elementary step H2* + F* -> HF* + H* on the Si-terminated HfSi(210) surface (axes b < c < a)
functional: rev-vdW-DF2
H–H separation in the transition state of the bond undergoing scission: 1.35 angstrom
H–F distance in the transition state, forming bond: 1.04 angstrom
rigid-slab imaginary frequency at the first-order saddle point, given as a positive number: 536 cm⁻¹
net QTAIM charge on the adsorbate in the transition state: -0.67 e
ZPE correction to the forward barrier: -0.06 eV